First-principles data

Q: What does HSE06 hybrid DFT give for cubic Al3Hf3N [Fd-3m]?
A: The calculated Eg is 0.00 eV.

Q: What does r2SCAN meta-GGA give for tetragonal SnHf3O8 [I-42m]?
A: The atomic volume is 11.2 Å^3/atom.

Q: What does r2SCAN meta-GGA give for AgZn16Si15O48 [P1]?
A: The formation energy from the elements is -2.31 eV atom⁻¹.

Task: estimate the the study of doping limits (r²SCAN, against HSE06's band edges) result for CdGa4As4S [R3m].
Answer: n-type doping limit (E_CBM − EF) -0.18 eV and p-type dopability limit above the valence band edge -0.23 eV

Task: estimate the r2SCAN meta-GGA result for InSbSe [Pbam].
Answer: modulus of elasticity in shear 10 GPa and elastic modulus 26 GPa

Task: estimate the r2SCAN meta-GGA result for orthorhombic Au2LiNaGe2 [Imm2].
Answer: formation energy from the elements -0.36 eV atom⁻¹

Task: estimate the HSE06 hybrid DFT result for tetragonal MgCu2Sr2O2S2 [I4/mmm].
Answer: calculated min. direct gap 2.79 eV, calculated fundamental gap including spin–orbit effects 2.79 eV, crystallographic density Dx 4.95 g/cm^3 and E_hull (compound itself excluded from the hull) 76 meV per atom

Task: estimate the r2SCAN meta-GGA result for monoclinic In3YN4 [Cm].
Answer: ion-clamped dielectric constant (r²SCAN) 7.28

Q: What does HSE06 hybrid DFT give for tetragonal ZrLaTlO4 [P4/nmm]?
A: The calculated Eg is 3.02 eV.

Q: What does HSE06 hybrid DFT give for tetragonal SnCd6Hg4Se12 [P-42m]?
A: The calculated fundamental gap including spin–orbit effects is 0.95 eV.

Task: estimate the r2SCAN meta-GGA result for a hexagonal zinc metatitanate(10-14) slab (against: GaAs).
Answer: ionization potential (semilocal DFT) 7.55 eV and electron affinity (semilocal DFT) 4.05 eV

Task: estimate the r²SCAN+rVV10 result for Eu4Sb2O [I4/mmm].
Answer: net magnetic moment μ 4.00 μB/atom

Q: What does RPBE give for the (110) surface of B2 LuZn [Pm-3m]?
A: The adsorption energy of intact N2 (RPBE) is -0.44 eV.

Q: What does DD-r²SCANH give for pyrochlore neodymium zirconium oxide (remark: 4f levels left out)?
A: The Eg^dir − Eg (DD-r2SCANH) is 0.04 eV.

Task: estimate the r2SCAN meta-GGA result for hexagonal Hf16Al3N12Br [P63/mmc] (nonmagnetic calculation).
Answer: formation energy from the elements -1.46 eV atom⁻¹

Task: estimate the r²SCAN+rVV10 result for monoclinic Bi5In4LaBa3K [Pc].
Answer: net magnetic moment μ 0.00 μB/atom

Task: estimate the r2SCAN meta-GGA result for an orthorhombic AlNi2Lu2(001) slab [Immm] (nonmagnetic calculation).
Answer: E_surf 1.43 J/m^2

Q: What does r²SCAN, quasi-harmonic to first order give for B2 nickel monoaluminide [Pm-3m]?
A: The average linear CTE at 300 K (r2SCAN) is 11.4 ppm/°C, the r2SCAN average linear TEC in the range 300–1000 K is 12.4 ppm/°C, the r2SCAN Grüneisen parameter γ at 300 K is 1.86 and the r2SCAN thermal pressure coefficient at 300 K is 5.87 MPa/K.
Measurements on it find a linear thermal expansion coefficient of 14.5 10⁻⁶/K (mean up to 600 C).

Task: estimate the r2SCAN meta-GGA result for a Magnéli phase V6O11(011) slab.
Answer: work function Φ 4.63 eV

Q: What does HSE06 hybrid DFT give for tetragonal SnHgRb2Te4 [I-42m]?
A: The formation energy from the elements is -0.68 eV atom⁻¹.

Q: What does r²SCAN+U give for a neutral vacancy on the O sublattice in triclinic W2NbFeLi4O12 [P1] (O-rich)?
A: The formation enthalpy is 3.40 eV.

Q: What does r²SCAN+rVV10 give for the (131) surface of Y6GaSe4S [C2/m]?
A: The work function Φ is 2.82 eV.

Task: estimate the r2SCAN meta-GGA result for Y3BiO7 [Cmcm].
Answer: formation energy from the elements -2.99 eV atom⁻¹

Q: What does r²SCAN+rVV10 give for the (211) surface of CaLa2Te4 [I-42d] (remark: perhaps lowered by a distortion)?
A: The E_surf is 0.64 J/m^2.

Task: estimate the r2SCAN meta-GGA result for tetragonal Au4CuMg3 [P4/mmm].
Answer: crystallographic density Dx 11.50 g/cm^3, E_hull (compound itself excluded from the hull) 13 meV per atom, cohesive energy (E_coh) 3.31 eV atom⁻¹ and N(EF) 0.27 per eV per atom

Task: estimate the HSE06 hybrid DFT result for orthorhombic Tl3F5 [Pnma].
Answer: calculated min. direct gap 3.11 eV and calculated fundamental gap including spin–orbit effects 3.06 eV

Task: estimate the r²SCANh result for cubic Zn3Cd12GeS16 [I-43m].
Answer: formation energy from the elements -0.80 eV atom⁻¹

Q: What does r2SCAN meta-GGA give for orthorhombic Pd3SrO6 [Cmmm]?
A: The atomic volume is 12.1 Å^3/atom.

Task: estimate the r²SCAN, against HSE06's band edges result for interstitial P in Al2CTe [I-42d].
Answer: donor ionization energy ΔED from the conduction band edge 0.15 eV and ionization energy of the deepest defect level, measured from the nearer band edge 0.52 eV

Q: What does HSE06 hybrid DFT give for monoclinic Ba5Ru2O11 [C2/c]?
A: The calculated min. direct gap is 2.71 eV and the calculated fundamental gap including spin–orbit effects is 2.70 eV.

Task: estimate the r2SCAN meta-GGA result for 9R perovskite barium metasilicate.
Answer: net magnetic moment μ 0.00 μB/atom

Task: estimate the HSE06 hybrid DFT result for chalcostibite copper antimony disulphide [Pnma].
Answer: calculated Eg 1.61 eV
In experiments on it, the optical gap is 1.5 eV (surface oxidised to antimony oxide, optical measurements).